When K2TiO3 in Cmce is calculated with r2SCAN, the net spin moment is 0.00 Bohr magnetons per atom. When lanthanum tungsten nitride in C2/c, #15 is calculated with HSE06, the net spin moment is 0.00 Bohr magnetons per atom.